Calculated properties

Within r2SCAN, a manganese atom occupying a cadmium lattice site (site 1 of 2) in BeCdMg2S4 (R3m, rhombohedral) (1/6 substitution) is found to have a unit-cell parameter a of 3.880 Å, a lattice constant c of 77.50 Å, a mean dopant-site bond length (CN = 4) of 2.380 Å and a relative change in mean atomic volume of -0.753 %.

RuCo2Cu (I-4m2) was studied in HSE06 (remark: doubtful: it includes the strain energy of another functional's geometry), where its formation energy per atom equals -0.03 eV atom⁻¹.

Within MACE-MPA-0 (machine-learned potential), neutral interstitial boron in AlB2-type B2Hf (Hf-rich limit, 24-atom supercell) is found to have a ΔE_f of 6.93 eV.

Ca4FeO5 (I4/m, tetragonal) was studied in r2SCAN, where its max. atomic spin moment m_s equals 3.617 μB.